Computed values

NaLuO2 (#194), pressure: 6 GPa | DFT (r2SCAN) | ΔV/V_0 -5.438 %
ZnSiN2 (#122), pressure: 1.5 GPa | DFT (r2SCAN) | ΔV/V_0 -0.659 %
In5Ga2P5As2 (#160), pressure: 3 GPa | hybrid DFT (HSE06) | ΔV/V_0 -3.888 %
Al2PAs (#156), pressure: 1 GPa | DFT (r2SCAN) | ΔV/V_0 -1.165 %
Ga6Se5S (#156), pressure: 6 GPa | r2SCAN+D3(BJ) | ΔV/V_0 -11.83 %
Pb4CdSTe4 (R-3m), at 6 GPa | DFT (r2SCAN) | ΔV/V_0 -9.691 %
MgZnO2 (P4/mmm), at 15 GPa | DFT (r2SCAN) | ΔV/V_0 -6.888 %
ScInN2 (#156), pressure: 4 GPa | DFT (r2SCAN) | ΔV/V_0 -2.747 %
HfCoNiSi3 (R3m), at 6 GPa | DFT (r2SCAN) | ΔV/V_0 -3.246 %
YHBrI (#186), pressure: 1 GPa | HSE06+D3 | ΔV/V_0 -4.865 %
KMgBi (#129), pressure: 8 GPa | DFT (r2SCAN) | ΔV/V_0 -19.31 %
rutile VO2 (P42/mnm), at 5 GPa | DFT (r2SCAN) | ΔV/V_0 -1.921 %